Ca-Nb co-doped m-ZrO2 (P21/c), 6.25 cat% Ca and 12.5 cat% Nb (stress-free, one quasi-random Zr26Nb4Ca2O64 cell) was studied in r2SCAN+rVV10, where its average AIM (Bader) charge of Nb equals 2.86 e, its average AIM (Bader) charge of Zr equals 2.68 e, its average AIM (Bader) charge of Ca equals 1.58 e and its average AIM (Bader) charge of O equals -1.32 e.